| crystal | symmetry | functional | result |
|---|---|---|---|
| YAlCO | P63mc | r2SCAN shifted to the HSE06 gap | refractive index at long wavelengths 2.51; electronic permittivity 6.30; refractive index at 589 nm 2.68; birefringence at long wavelengths 0.209; birefringence at 589 nm 0.283; onset of direct absorption at 1 per μm 3.13 eV |
| BaLa2CuO5 | I4/mcm | r2SCAN shifted to the HSE06 gap | refractive index at long wavelengths 2.05; electronic permittivity 4.22; refractive index at 589 nm 2.12; birefringence at long wavelengths 0.058; birefringence at 589 nm 0.081; onset of direct absorption at 1 per μm 3.27 eV |
| ordered CuGaSe1.5S0.5 | C2 | r2SCAN shifted to the HSE06 gap | refractive index at long wavelengths 2.78; electronic permittivity 7.73; refractive index at 589 nm 3.10; birefringence at long wavelengths 0.034; birefringence at 589 nm 0.064; onset of direct absorption at 1 per μm 1.65 eV |
| C12H8Ag2FeN8 | C2/c | r2SCAN+rVV10 shifted to the HSE06 gap | refractive index at long wavelengths 1.92; electronic permittivity 3.70; refractive index at 589 nm 2.00; birefringence at long wavelengths 0.143; birefringence at 589 nm 0.156; Abbe number 13 |
| RuBr2Cl2 | Cmmm | r2SCAN+rVV10 shifted to the HSE06 gap | refractive index at long wavelengths 2.54; electronic permittivity 6.46; refractive index at 589 nm 3.02; birefringence at long wavelengths 0.281; birefringence at 589 nm 0.504; onset of direct absorption at 1 per μm 2.02 eV |
| C15H21BrO | P21 | r2SCAN+rVV10 shifted to the HSE06 gap | refractive index at long wavelengths 1.66; electronic permittivity 2.77; refractive index at 589 nm 1.68; birefringence at long wavelengths 0.048; birefringence at 589 nm 0.052; Abbe number 58 |
| ordered RbMg0.5Hg0.5F3 | Fm-3m | r2SCAN shifted to the HSE06 gap | refractive index at long wavelengths 1.52; electronic permittivity 2.31; refractive index at 589 nm 1.53; Abbe number 67; onset of direct absorption at 1 per μm 6.05 eV; computed onset above band gap 0.90 eV |
| MgHfMoO6 | P42nm | r2SCAN shifted to the HSE06 gap | refractive index at long wavelengths 2.31; electronic permittivity 5.35; refractive index at 589 nm 2.44; birefringence at long wavelengths 0.075; birefringence at 589 nm 0.068; Abbe number 13 |
| Sr2SiS4 | Pnma | r2SCAN shifted to the HSE06 gap | refractive index at long wavelengths 2.17; electronic permittivity 4.69; refractive index at 589 nm 2.24; birefringence at long wavelengths 0.063; birefringence at 589 nm 0.070; Abbe number 21 |
| C38H38O2 | P-1 | r2SCAN+rVV10 shifted to the HSE06 gap | refractive index at long wavelengths 1.94; electronic permittivity 3.77; refractive index at 589 nm 2.05; birefringence at long wavelengths 0.466; birefringence at 589 nm 0.644; onset of direct absorption at 1 per μm 1.98 eV |
| C8H9NO6 | P-1 | r2SCAN+rVV10 shifted to the HSE06 gap | refractive index at long wavelengths 1.70; electronic permittivity 2.89; refractive index at 589 nm 1.74; birefringence at long wavelengths 0.333; birefringence at 589 nm 0.372; Abbe number 25 |
| Fr2RbV3F12 | R-3 | r2SCAN+U shifted to the HSE06 gap | refractive index at long wavelengths 1.54; electronic permittivity 2.37; refractive index at 589 nm 1.56; birefringence at long wavelengths 0.045; birefringence at 589 nm 0.039; Abbe number 34 |